| compound | symmetry | theory | remark | result | observed |
|---|---|---|---|---|---|
| Bi2GeTe4 | R3m | DFT-HSE06 | without spin-orbit coupling | theoretical energy band gap 0.57 eV | Bi2GeTe4 (R-3m): band gap = 0.18 eV |
| LiLuTeS | P3m1 | DFT-r2SCAN | - | magnetization M 0.00 μB per atom | - |